Simulation summary

SrCa(O2)2 in C2
functional: DFT (r2SCAN)
P_s: 1.4 μC/cm²
upper bound on the polarization switching barrier: 36.4 meV per atom
potential-well depth of the polar phase (upper limit): 34.7 meV per atom
ideal polarisation reversal field (upper limit): 1171 MV/cm
energy of the nonpolar reference structure relative to the polar phase: 34.7 meV per atom

Li8TaNb7O24 in R3, O 1s core level, reference: IrO2, in space group 136
functional: DFT (r2SCAN)
core-level-to-VBM binding energy difference: 527.49 eV
ΔBE: -2.51 eV
initial-state contribution to the core-level shift: -3.85 eV
screening contribution to the core-level shift: 1.35 eV